Computed values

The reaction Hf(OiPr)4 → C12H27HfO4* + H* (by C-H scission; Hf(OiPr)4 = tetraisopropoxohafnium) at a full inhibitor layer of butanethiol (bound by BuSH → C4H9S* + ½ H2; 6.1 per nm²), less one molecule per cell, on clean W(110) (1.48 nm² surface unit cell) was studied in r2SCAN+rVV10 (remark: the reference layer relaxed to a lower form), where its transition-state Bader charge of the reacting W atom equals 0.26 e, its transition-state Bader charge of the reacting C atom equals -0.22 e and its transition-state Bader charge of the reacting H atom equals -0.19 e.